Calculated properties

Formula; Case; Method; Remark; Effective activation Gibbs energy at 25 °C (maximum rise above the lowest preceding minimum, reactants included) [kJ mol⁻¹]; log₁₀(k_TST/s⁻¹) per bond (25 °C, [etchant] = 1 M)
aqueous Ge(OH)3-F + HF2⁻ reaction (Ge-F bond broken); 3 extra explicit H2O, [etchant] = 1 M, associative pathway; PBE0-D3(BJ)/SMD//B3LYP-D4; this method missed its lab check; 24.0; 8.6